crystal  symmetry  method  remark  E_mix (ref. CsMgBi and RbMgBi, both P4/nmm) [meV per atom]
Bi₂Mg₂RbCs  P4mm, #99  LDA  doubtful: it includes the strain energy of another functional's geometry  3.642